First-principles data

r²SCAN ΔSCF on r²SCAN+rVV10 geometries predicts that the hydroxylated monoclinic ZrO2(-111) surface (4.5 bridging OH/nm²) (remark: its lab check passed, but had no case like this; its calibration, in a metal, may not carry over) has a core-level Zr 3d5/2 binding energy (interior line, about 5 Å deep, from the vacuum level, calibrated to one measured line) of 186.10 eV. r²SCAN ΔSCF on r²SCAN+rVV10 geometries gives a Zr atom (in C7H11NZr; bonded to N and 5 C, and to 2 O of the surface) of the adsorbed product of the step O-H* + O-Zr(C5H5)(NMe2)2* → (O)2Zr(C5H5)(NMe2)* + HNMe2 (earlier: ZrCp(NMe2)3 binds at O-H and loses NMe2 as HNMe2) on amorphous SiO2 with 4.1 OH per nm² (coverage 0.69 per nm²) (remark: its lab check passed, but had no case like this; one small patch, and a learned potential made the glass; the surface is metastable, as it has a lower form; its calibration, in a metal, may not carry over; the product may have lower forms; less sure for a transition metal in a compound) a core-level Zr 3d5/2 binding energy (from the vacuum level of the adsorbate-free surface, calibrated to one measured line) of 187.53 eV. r²SCAN ΔSCF on r²SCAN+rVV10 geometries predicts that a Zr atom (bonded to 3 N and C, and to 3 O of the surface) of intact adsorbed ZrCp(NMe2)3 on clean α-Al2O3(0001) (adsorbed at a surface density of 0.73 × 10¹⁴ per cm²) (remark: its lab check passed, but had no case like this; partly dissociated, with a bond stretched by over 18%; its calibration, in a metal, may not carry over; at best metastable, as a reacted form is lower; less sure for a transition metal in a compound) has a core-level Zr 3d5/2 binding energy (from the vacuum level of the adsorbate-free surface, calibrated to one measured line) of 186.78 eV.